## gaseous InMe(OH)2, name: dihydroxo(methyl)indium
binary-encounter-Bethe (BEB) theory on G0W0 levels//ωB97X-D3(BJ) results
remark: not checked against measurements
total cross section for ionization by electron impact at 100 eV: 11.6 Å²
total cross section for ionization by electron impact at 200 eV: 9.76 Å²
total cross section for ionization by electron impact at 500 eV: 6.08 Å²
total cross section for ionization by electron impact at 1000 eV: 3.79 Å²

## capacitor stack at 0 V (film: wurtzite Al0.67Sc0.33N (0001), both electrodes: Ru (0001)), 8 cation planes thick, ordered alloy with zigzag chains of the rarer cation, hcp Ru strained to fit the film, abrupt single-domain model, with 1 N added for each outermost cation at its top interface, polarized away from the top interface
TASK on r²SCAN+rVV10 geometries results
remark: not checked against measurements
ΔΦBn (top interface, vs. stoichiometric interface): 1.19 eV

## P diffusion along the Σ5 (001) twist grain boundary in fcc Rh
PBEsol results
remark: the same calculation in r2SCAN missed its lab check
ΔE_sub of P relative to the most stable P state there: 0.00 eV
energy of the P–vacancy complex on Rh sites above the most stable P configuration there: 0.97 eV
energy of the P interstitial/interstitialcy relative to the lowest-energy P configuration there: 0.03 eV

## dissociation of adsorbed SiH3CH3 into adsorbed SiH2CH3 and H on the F-covered, Si-terminated TaSi2(10-12) surface (15.7 F nm⁻²), lateral cell area: 1.53 nm²
RPBE//rev-vdW-DF2 results
remark: the layer has a lower arrangement that the search missed; the surface itself rearranges; counts from the reactant's rearranged layer; the search may have missed a lower arrangement of the layer; may include a further rebuilding of the surface; any barrier to entering the layer is left out
energy of the activated complex relative to the reactant in the gas phase: 1.32 eV

## CCHCH2CHCCH2CH2CO* → CCHCH2CHCCHCH2CO* + H* on Pt(111)
rev-vdW-DF2 results
remark: not checked against measurements
surface reaction energy ΔE, each adsorbate in its own cell: 0.01 eV

## amorphous multicomponent oxide with In, Ga and Zn cations in a mole ratio of 3:1:1, In atom (with a share of the trapped electrons; neighbours O at 2.15, 2.17, 2.23, 2.32 and 2.33 Å; nearest metal Ga at 3.03 Å; 1.99 Å from the defect) at an O vacancy with one H 2.2 Å away (charge -1; as H on metal; the missing O was bonded to 4 In; the metals nearest to the vacant site are In at 1.8 Å, In at 2.0 Å, In at 2.4 Å, In at 2.6 Å and In at 3.7 Å)
LAK ΔSCF on r²SCAN geometries results
remark: not checked against measurements; a learned potential made the glass; it may ionize in a larger cell; metals trap two of the electrons, and in HSE06 such forms are almost never as stable as charge +1; without the cell's charged background, about 0.2 eV higher per unit of positive charge
In 3d core-level binding energy shift relative to the In average in the defect-free film: -0.23 eV

## amorphous multicomponent oxide with In, Ga and Zn cations in a mole ratio of 1:1:2, Zn atom (bonded to 4 O; 1.88 Å from the defect) at an O vacancy (charge +2; the missing O was bonded to 4 Zn; nearest metals Zn at 1.9 Å, Zn at 2.2 Å, Zn at 2.4 Å, Zn at 2.7 Å and Zn at 2.9 Å)
HSE06 on r²SCAN geometries results
remark: such values missed their lab check; a learned potential made the glass
nuclear quadrupole coupling constant C_Q of ⁶⁷Zn: 42.1 MHz

## Ta(CH3)3Cl2···PH3 precursor complex on the gas-phase protolysis pathway to Ta(CH3)2(PH2)Cl2 + CH4, multiplicity: singlet
ωB97X-D3(BJ) results
entropy relative to the separated reactants at 298 K and 1 bar: -158.1 J/(mol K)
overall charge on the first reactant's atoms by Hirshfeld (stockholder) partitioning: -0.23 e

## InAlP2 (P-4m2) with 6.25% of the P sites occupied by Si (1.4×10²¹ cm⁻³), ordered alloy phase, periodic dopants in the neutral charge state, undoped r2SCAN lattice vectors, spin-orbit effects omitted
LAK on r²SCAN geometries results
remark: not checked against measurements
hole–dopant scattering potential (rms matrix element × cell volume) for states 0.78 Å⁻¹ apart and 0.21 eV from the band edge: 190 eV Å³

## amorphous In-Ga-Zn oxide (In:Ga:Zn = 4:1:1), In atom (bonded to 5 O; 3.14 Å from the defect) at an O vacancy with one H 2.5 Å away (charge -1; as H on metal; the missing O was bonded to 4 In; the metals nearest to the vacant site are In at 1.9 Å, In at 2.0 Å, In at 2.0 Å, In at 2.4 Å and In at 3.7 Å)
HSE06 on r²SCAN geometries results
remark: such values missed their lab check, which had only other elements; a learned potential made the glass; the structure isn't a minimum in HSE06; it may ionize in a larger cell; metals trap two of the electrons, and in HSE06 such forms are almost never as stable as charge +1; includes a lasting rearrangement of the glass
¹¹⁵In NQCC (C_Q): 247 MHz

## gaseous SbCl2(OtBu), name: (tert-butoxo)dichloroantimony
binary-encounter-Bethe (BEB) theory on Hartree-Fock orbitals with an ωB97M-V threshold results
remark: not checked against measurements
electron kinetic energy at the ionisation cross-section peak (E_peak): 74 eV

## monoclinic ZrO2 in P21/c, Ge on Zr's site next to interstitial O, charge +1, C1 symmetry, local vibrational mode: the only one, mainly a stretch of O-O
RPBE at r²SCAN's lattice results
remark: its lab check passed, but had no case like this
vibrational frequency in the harmonic approximation: 1031 cm-1

## hydroxylated α-Al2O3(0001) surface with 15.3 bridging OH groups per nm², O atom (in a molecule with no bond to the surface; bonded to C; one of 2 alike) of intact adsorbed CoCp(CO)2, areal coverage of 0.73 per square nanometer
r²SCAN ΔSCF on r²SCAN+rVV10 geometries results
remark: its lab check passed, but had no case like this
O 1s core ionization energy (relative to the vacuum level of the surface with no adsorbate, calibrated using one experimental peak): 538.33 eV
ΔBE(O 1s) vs. the substrate peak: 4.09 eV
initial-state contribution to the O 1s core-level shift relative to the substrate peak: 4.00 eV
final-state contribution to the O 1s core-level shift relative to the substrate peak: 0.09 eV

## amorphous oxide of In and Zn in the atomic ratio 5:1, In atom (bonded to 6 O; 3.99 Å from the defect) at interstitial H (charge -1; as H on metal; nearest metals In at 1.8 Å, In at 1.9 Å, In at 3.0 Å, In at 3.5 Å and Zn at 3.6 Å)
r2SCAN results
remark: such values missed their lab check, which had only other elements; a learned potential made the glass; usually not the lowest form at this charge
¹¹⁵In NQCC (C_Q): 174 MHz
quadrupolar asymmetry parameter ηQ: 0.34

## MoC in P-6m2, gallium diffusion by exchange with a vacancy, on the Mo sublattice, in a pair with one Mo vacancy
r2SCAN results
remark: not checked against measurements; activation energies built on it missed their lab check
activation energy for migration within the (001) plane: 2.84 eV
upper bound on the barrier to 3D long-range migration, Em: 3.71 eV
energy of the highest solute–vacancy exchange transition state above the lowest-energy solute–vacancy pair: 1.01 eV

## 4H-SiC:O (P63mc, [O] = 1.3×10²¹ cm⁻³, 2.78% of Si sites), periodic dopant array (neutral), hexagonal site, first shell 4 C, lattice not relaxed for doping (undoped r2SCAN), Cs point group at the site, without SOC
r2SCAN results
remark: not checked against measurements; another form is close in energy, and other methods may prefer it
doping-induced valence-band-edge shift ΔEv for the lowest split component (minority spin): -0.398 eV
spectral weight of the lowest-lying minority-spin level derived from the valence-band edge: 10 %
change in energy with doping of the next-to-lowest level split from the top of the valence band, for minority spin: -0.119 eV
spectral weight of the second-lowest VBM-derived level (minority spin): 7 %
doping shift of the third-lowest component of the split valence band edge, minority spin: 0.019 eV
minority-spin spectral-weight fraction of the third-lowest VBM-derived level: 39 %

## Aurivillius-phase SrBi2Ta2O9 in Cmc21, Li on Bi's site, with the pure elements as reservoirs
HSE06 results
remark: not checked against measurements
E_form (EF at midgap): 0.05 eV
thermodynamically stable charge state at EF = E_VBM + Eg/2: -2 e
E_f(q = -2, EF = E_VBM): 3.81 eV

## gas-phase conversion of CuI to Cu(OOH) via protonolysis by H2O2 with release of HI
collision-limit rate theory on PBE0-D3(BJ)//ωB97X-D3(BJ) results
remark: the same calculation in ωB97M-V missed its lab check on rates; no saddle was found, and the real rate may be far lower
upper-bound log₁₀[k∞(100 °C)/(cm³ molec⁻¹ s⁻¹)]: -31.9
upper-bound log₁₀[k∞(200 °C)/(cm³ molec⁻¹ s⁻¹)]: -27.0
upper-bound log₁₀[k∞(300 °C)/(cm³ molec⁻¹ s⁻¹)]: -23.8
upper-bound log₁₀[k∞(400 °C)/(cm³ molec⁻¹ s⁻¹)]: -21.5

## Si(111):Cl with a single Cl on every topmost Si atom, F atom (bonded to Si of the surface; F-surface Si 1.61 Å) of reacted XeF2 (split into Xe (with no bond to the surface) and 2 × F (on Si)), areal coverage of 0.87 per square nanometer
HSE06 ΔSCF on r²SCAN+rVV10 geometries results
remark: its lab check passed, but had no case like this; other products may be lower
F 1s core ionization energy (relative to the vacuum level of the surface with no adsorbate, calibrated using one experimental peak): 690.35 eV

## a-HfO2 (6.7 F/nm²), C atom (bonded to 3 H and Si; one of 2 alike) of intact adsorbed SiMe2(NMe2)2, areal coverage of 0.84 per square nanometer
r²SCAN on r²SCAN+rVV10 geometries results
remark: one small patch, and a learned potential made the glass; the surface is metastable, as it has a lower form
Bader effective charge of carbon in the ground state: -0.74 e
QTAIM charge of C in the presence of the core hole, including the hole's charge: -1.42 e
ΔN_Bader of the adsorbate (core-hole state minus ground state, overestimates charge transfer): 0.08
difference between the highest and lowest initial-state C 1s shifts of like atoms: 0.06 eV

## BAs in F-43m, at a fixed hydrostatic pressure of −2 GPa
PBEsol results
a-axis length: 4.790 Å
measured: BAs (F-43m) at ambient pressure: a = 4.777 Å

## single interstitial Rh atom in a-Al3O3N, defect charge -1, EF at mid-gap, mean over cells (lowest-energy site in each)
HSE06 on r²SCAN geometries results
remark: not checked against measurements; a learned potential made the glass
E_sol (ref. free Rh atom): -0.90 eV

## Al3Ti in I4/mmm, free-standing wire, 1.02 nm across and running along [100],, D0₂₂ structure, 20 atoms per repeat, Al15Ti5
PBEsol on rescaled r²SCAN geometries results
remark: functionals differ widely on its moments
density of states at the Fermi level: 0.726 states/(eV atom)

## Sn_n (n = 3) on O-precovered Mo(110) (½ ML O in threefold hollows, 2×1 periodicity), lowest total energy among the structures sampled, no cluster-surface reaction
PBEsol results
remark: the same calculation in r2SCAN+rVV10 missed its lab check; the program warned about an electronic state
average binding energy per atom of the supported cluster, free-atom reference (positive = bound): 3.70 eV